DFT results

1. HfO<sub>2</sub>(001) (monoclinic, clean surface), surface Hf atom (bonded to 4 O, and to C of the adsorbate; 0.9 Å below the adsorbate-free surface's top heavy atom) beside intact adsorbed SiMe3(NHSiMe3), coverage 0.95 per nm²: r2SCAN on r2SCAN+rVV10 geometries (remark: the surface is metastable, as it has a lower form; at best metastable, as a reacted form is lower; a bond of the surface opens) net Bader charge of the hafnium atom in the ground state 2.50 e, Bader charge on Hf in the core-hole state, including the charge of the hole 2.63 e